When an O vacancy with added H near the interface of Al2SiO5 on GaN(0001) (0.8 Å into the amorphous Al2SiO5 from interface 1, the Ga face, (0001), of GaN against Al2SiO5) is calculated with DFT-HSE06 (remark: one site in one model; the passivant doesn't stay bonded at the defect; this method missed its lab check), the +3/+1 CTL relative to the GaN VBM is 1.88 eV.
We ran DFT-r2SCAN on an In atom (neighbours O at 2.10, 2.17, 2.18, 2.20, 2.33 and 2.49 Å; nearest metal Zn at 3.01 Å; 2.93 Å from the defect) at interstitial H (charge +1; as a hydroxyl; nearest metals Zn at 2.5 Å, In at 2.8 Å, In at 2.9 Å, In at 3.0 Å and In at 3.0 Å) in amorphous In-Ga-Zn oxide (In:Ga:Zn = 10:1:1) (remark: not checked against measurements; a learned potential made the glass; the structure isn't a minimum in HSE06; includes a lasting rearrangement of the glass; without the cell's charged background, about 0.2 eV higher per unit of positive charge; with the core hole its sign may differ) and found that its In 1s binding energy shift in the initial-state approximation, relative to the In mean in the pristine film is 0.49 eV and its initial-state In 1s core-level shift (CLS) from the same atom's binding energy in the pristine structure is -0.33 eV.
When the point defect Ca<sub>Al</sub> in ordered Ga<sub>0.75</sub>Al<sub>0.25</sub>P (P-43m, cubic) (alloy with an ordered atomic arrangement) is calculated with DFT-r2SCAN, the Bader charge of the Ca atom in charge state -1 is 1.40 e.
We ran r2SCAN+rVV10 on the band of the C-C stretch of CH bonded to two C and Hf (the lower in wavenumber of 2 such; 2 modes per cell) at the reacting site after the step O-H* + HfCp2Cl2 → O-Hf(C5H5)2Cl* + HCl on (101) surface of α-cristobalite SiO<sub>2</sub> with 4.9 Q³ silanols/nm² (slab model with a cell area of 1.6 nm²) (remark: such values missed their lab check in r2SCAN+rVV10; the product may have lower forms) and found that its mean harmonic wavenumber weighted by IR intensity is 1154 cm-1 and its harmonic vibrational frequency upon H-to-D isotopic substitution is 1094 cm-1.
When an In atom (bonded to 6 O; 3.87 Å from the defect) at an O vacancy (charge 0; the missing O was bonded to 1 In and 2 Ga; nearest metals In at 1.7 Å, Ga at 1.8 Å, Ga at 2.6 Å, Ga at 3.1 Å and In at 3.8 Å) in a-InGaZnO (In:Ga:Zn = 3:2:1) is calculated with HSE06 on r2SCAN geometries (remark: such values missed their lab check, which had only other elements; a learned potential made the glass; the sign means little, as η is near 1), the quadrupole coupling constant C_Q of ¹¹⁵In is 171 MHz.
We ran DFT-HSE06 on Ga on Hf's site next to W on Hf's site in HfZrO4 (Pc) (an ordered alloy, in its lowest form at each charge) (remark: the supercell may bias an open shell's anisotropy; it may have changed its form; not checked against measurements) and found that its thermodynamic transition level ε(0/-1) relative to the valence band maximum under +2% biaxial strain in the (001) plane is 3.909 eV.
We ran DFT-r2SCAN on O on P's site next to a vacancy of Ga in zinc-blende GaP (F-43m) (charge -2, atom: P with 3 Ga at 2.31 to 2.32 Å, 2.1 Å from the defect) and found that its P Bader charge q (ground state) is -0.69 e and its Δq<sub>Bader</sub>(P) relative to the pristine bulk is 0.11 e.
When a nearest-neighbor S<sub>Si</sub>–H<sub>i</sub> pair in Si (charge 0, spin 1/2, about C3v symmetry, nucleus: H with 1 Si at 1.52 Å, part of the defect, 5.9 Å from the atom with the most spin) is calculated with DFT-HSE06 (remark: the cell is far too small for this state), the isotropic ¹H HFCC a<sub>iso</sub> is 6.54 MHz, the ¹H anisotropic hyperfine constant b (A∥ = a + 2b) is 0.10 MHz, the Voronoi atomic spin population ρ is 0.003 electrons and the integrated s spin density inside the atomic PAW sphere is 0.002 electrons.